First-principles data

bare amorphous InGaZnO4, surface O atom (bonded to Ga, Zn and In, and to Si of the adsorbate; 1.8 Å below the adsorbate-free surface's top heavy atom) beside intact adsorbed SiF4, coverage 0.86 per nm² / HSE06 ΔSCF on r2SCAN+rVV10 geometries (remark: its lab check passed, but had no case like this; one small patch, and a learned potential made the glass) / O 1s XPS binding energy referred to the vacuum level of the surface before adsorption and calibrated to a single measured peak: 536.95 eV / O 1s chemical shift referenced to the substrate's own O 1s line: 0.90 eV